Calculated properties

DFT (PBEsol) run on monoclinic (P21/c) Hf0.5Zr0.5O2 with Ga on 6.25% of the cation sites and compensating vacancies on 1.56% of the O sites, clamped to the polar phase's (111) plane at -1% biaxial strain, in its own lowest orientation, one quasi-random Hf15Zr15Ga2O63 cell (remark: not checked against measurements; the monoclinic phase is strongly distorted) finished: shortest lattice parameter of the pseudocubic cell = 5.051 Å, second-longest pseudocubic lattice parameter = 5.130 Å, length of the longest pseudocubic cell edge = 5.339 Å
hybrid DFT (HSE06) run on tetragonal (P42/nmc) Hf0.5Zr0.5O2 with Sb on 12.5% of the cation sites and compensating vacancies on 3.12% of the O sites, stress-free, one quasi-random Hf14Zr14Sb4O62 cell (remark: not checked against measurements; the tetragonal cell is distorted, and is tetragonal only on average) finished: shortest lattice parameter of the pseudocubic cell = 5.084 Å, second-longest pseudocubic lattice parameter = 5.122 Å, length of the longest pseudocubic cell edge = 5.245 Å
DFT-LDA run on polar orthorhombic (Pca21) ZrO₂ with Al on 6.25% of the cation sites and compensating vacancies on 1.56% of the O sites, Zr₃₀Al₂O₆₃ SQS supercell, one configuration, matched to the polar phase's (001) plane at -1% biaxial strain, own lowest-energy orientation (remark: not checked against measurements) finished: shortest lattice parameter of the pseudocubic cell = 4.950 Å, second-longest pseudocubic lattice parameter = 5.052 Å, length of the longest pseudocubic cell edge = 5.138 Å
DFT-LDA run on HfO₂ in the tetragonal P42/nmc phase with 6.25% cerium substitution on the cation sublattice, Hf₃₀Ce₂O₆₄ SQS supercell, one configuration, matched to the polar phase's (111) plane at +3% biaxial strain, own lowest-energy orientation (remark: not checked against measurements; the tetragonal cell is distorted, and is tetragonal only on average) finished: shortest lattice parameter of the pseudocubic cell = 5.054 Å, second-longest pseudocubic lattice parameter = 5.099 Å, length of the longest pseudocubic cell edge = 5.186 Å
hybrid DFT (HSE06) run on t-phase HfO₂ (P42/nmc) with 6.25% Nd (cation-site basis) and 1.56% compensating O vacancies (O-site basis), stress-free, Hf₃₀Nd₂O₆₃ SQS supercell, one configuration (remark: not checked against measurements; the tetragonal cell is distorted, and is tetragonal only on average) finished: shortest lattice parameter of the pseudocubic cell = 5.115 Å, second-longest pseudocubic lattice parameter = 5.119 Å, length of the longest pseudocubic cell edge = 5.162 Å
DFT (r2SCAN) run on antipolar orthorhombic (Pbca) Hf₀.₅Zr₀.₅O₂ doped with 6.25 cat.% Al, charge-compensated by oxygen vacancies on 1.56% of the O sites, Hf₁₅Zr₁₅Al₂O₆₃ SQS supercell, one configuration, matched to the polar phase's (111) plane at +2% biaxial strain, own lowest-energy orientation (remark: not checked against measurements) finished: shortest lattice parameter of the pseudocubic cell = 5.056 Å, second-longest pseudocubic lattice parameter = 5.107 Å, length of the longest pseudocubic cell edge = 5.267 Å
DFT-LDA run on antipolar orthorhombic (Pbca) ZrO₂ co-doped with 3.12 cat.% Ga and 3.12 cat.% Ta, stress-free, Zr₃₀GaTaO₆₄ SQS supercell, one configuration (remark: not checked against measurements) finished: shortest lattice parameter of the pseudocubic cell = 4.976 Å, second-longest pseudocubic lattice parameter = 5.020 Å, length of the longest pseudocubic cell edge = 5.195 Å
r²SCAN+rVV10 run on polar orthorhombic Hf₀.₅Zr₀.₅O₂ with Ce substituting for 6.25% of the cations, Hf₁₅Zr₁₅Ce₂O₆₄ SQS supercell, one configuration, matched to the polar phase's (001) plane at +2% biaxial strain, own lowest-energy orientation (remark: not checked against measurements) finished: shortest lattice parameter of the pseudocubic cell = 5.005 Å, second-longest pseudocubic lattice parameter = 5.168 Å, length of the longest pseudocubic cell edge = 5.376 Å